Calculated properties

Pt_1 on monolayer MoS2 by r2SCAN+rVV10 -> shortest adatom–S bond length at the saddle point of the hop with the lowest activation energy 2.26 Å, saddle-point height over the outermost atom of the clean surface, lowest-energy hopping path 1.47 Å, Bader charge at the transition state of the lowest-barrier hop 0.11 e, absolute value of the Hirshfeld-projected spin moment on the adatom, easiest-hop TS 0.00 μ_B